{"formula": "La2AgSi3", "sg": "Fmmm, No. 69", "case": "Ba_La (next to 4 Ag and 8 Si), 1 in 8", "xc": "HSE06 hybrid DFT", "substitutional energy [eV]": 1.3}
{"formula": "Ti2GaN", "sg": "P63/mmc", "case": "Sn substituting for Ti, 1 in 16", "xc": "r2SCAN meta-GGA", "substitutional energy [eV]": 4.7}
{"formula": "B2 ruthenium aluminide", "sg": "Pm-3m, No. 221", "case": "Mo_Al, 1 in 16", "xc": "MACE-MPA-0 (machine-learned potential)", "substitutional energy [eV]": 0.6}
{"formula": "Ti5CuSb2", "sg": "C2/c, No. 15", "case": "Li_Cu, 1 in 4", "xc": "DFT (PBEsol)", "substitutional energy [eV]": 1.3}
{"formula": "Cd2HgZnS4", "sg": "Pm, No. 6", "case": "In_Hg, 1 in 4", "xc": "r²SCAN+D3(BJ)-ATM", "remark": "doubtful: it includes the strain energy of another functional's geometry", "substitutional energy [eV]": -0.2}
{"formula": "A15 V3Pd", "case": "Nb_V, 1 in 24", "xc": "r²SCAN+SOC", "remark": "doubtful: it includes the strain energy of another functional's geometry", "substitutional energy [eV]": 0.2}
{"formula": "chalcopyrite zinc silicon arsenide", "case": "Co_Zn, 1 in 8", "xc": "vdW-DF", "remark": "doubtful: it includes the strain energy of another functional's geometry", "substitutional energy [eV]": 1.4}
{"formula": "MgZr4N5", "sg": "I4/m, No. 87", "case": "H_N (next to 2 Mg and 4 Zr), 1 in 15", "xc": "BEEF-vdW", "substitutional energy [eV]": 3.3}
{"formula": "InGa3P2Sb2", "sg": "P-4m2, No. 115", "case": "B_Ga (next to 4 Sb), 1 in 12", "xc": "DFT-LDA", "remark": "doubtful: it includes the strain energy of another functional's geometry", "substitutional energy [eV]": 1.4}
{"formula": "CaCuF5", "sg": "C2/c", "case": "Na substituting for Ca, 1 in 4", "xc": "DFT (PBEsol)", "remark": "not the ground state; doubtful", "substitutional energy [eV]": 5.8}
{"formula": "Zr2Ta4C5Si", "sg": "Pm, No. 6", "case": "Nb_Ta (6-fold site), 1 in 8", "xc": "DFT (PBEsol)", "substitutional energy [eV]": 0.1}
{"formula": "Ca2CuO3", "sg": "Immm", "case": "Na substituting for Ca, 1 in 10", "xc": "BEEF-vdW", "remark": "doubtful: it includes the strain energy of another functional's geometry", "substitutional energy [eV]": 3.0}
{"formula": "Co2HfSi2", "sg": "I4/mmm, No. 139", "case": "Ti_Hf, 1 in 5", "xc": "DFT (PBEsol)", "substitutional energy [eV]": 0.7}
{"formula": "HfAs", "sg": "R3m, No. 160", "case": "Zr_Hf (site 2 of 2), 1 in 14", "xc": "rev-vdW-DF2", "remark": "doubtful: it includes the strain energy of another functional's geometry", "substitutional energy [eV]": -0.4}
{"formula": "Ba2Ca2As2O", "sg": "I4/mmm, No. 139", "case": "Ge_As, 1 in 10", "xc": "r²SCAN+D3(BJ)-ATM", "substitutional energy [eV]": 2.6}
{"formula": "Pb6S5Se", "sg": "P-3m1, No. 164", "case": "I_S (site 2 of 3), 1 in 15", "xc": "r2SCAN meta-GGA", "substitutional energy [eV]": 0.9}
{"formula": "Na2ZrGe2O7", "sg": "P-1, No. 2", "case": "F_O (site 4 of 7), 1 in 14", "xc": "SevenNet-l3i5 (machine-learned potential)", "substitutional energy [eV]": 0.2}
{"formula": "Ca2Ir4CuGe3", "sg": "C222", "case": "Si substituting for Ge (4-fold site), 1 in 9", "xc": "optB88-vdW", "remark": "doubtful: it includes the strain energy of another functional's geometry", "substitutional energy [eV]": -0.6}
{"formula": "WO3", "sg": "Pm-3m", "case": "Cu substituting for W, 1 in 8", "xc": "r²SCAN+rVV10", "substitutional energy [eV]": 12.4}
{"formula": "Cd6Se5Te", "sg": "Pm", "case": "Zn substituting for Cd (site 5 of 6), 1 in 12", "xc": "r2SCAN meta-GGA", "substitutional energy [eV]": 0.0}
{"formula": "sulphotsumoite (Bi3Te2S)", "case": "B_S, 1 in 6", "xc": "DFT-LDA", "remark": "doubtful", "substitutional energy [eV]": 4.5}
{"formula": "TiPdGe", "sg": "P31m, No. 157", "case": "Ru_Pd, 1 in 9", "xc": "HSE06 hybrid DFT", "substitutional energy [eV]": 0.2}
{"formula": "K2MgCl2I2", "sg": "I4/mmm, No. 139", "case": "S_Cl, 1 in 10", "xc": "SCAN+rVV10", "remark": "doubtful: it includes the strain energy of another functional's geometry", "substitutional energy [eV]": 2.7}
{"formula": "tetragonal platinum(II) sulfide", "case": "Sn_S, 1 in 16", "xc": "TPSS", "remark": "doubtful: it includes the strain energy of another functional's geometry", "substitutional energy [eV]": 2.7}